Calculated properties

| formula | system | theory | remark | result |
|---|---|---|---|---|
| Si(111) surface with each outermost Si atom capped by one Cl atom | C atom (in CF2; bonded to 2 F, and to Cl and Si of the surface) of reacted CF2 (turned into CClF2 (with Cl from the slab, on Si)), coverage 0.87 per nm² | r2SCAN on r2SCAN+rVV10 geometries | other products may be lower | ground-state Bader charge of C 0.81 e; Q_Bader of C (final state, incl. core-hole charge) 0.24 e; core-hole-induced increase in the adsorbate's Bader electron count (overestimates CT) 0.79 |
| C out-diffusion at Al-terminated Al3Ti(110) | 1.4 C atoms/nm², from its most stable site up to 2.15 Å deep to that on the surface | r2SCAN+rVV10 + harmonic transition-state theory on rescaled rev-vdW-DF2 geometries and vibrations | not checked against measurements | log10 of the rate coefficient in 1/s at 200 °C -4.4; log10 of the rate coefficient in 1/s at 300 °C -1.4; log10 of the rate coefficient in 1/s at 400 °C 0.8 |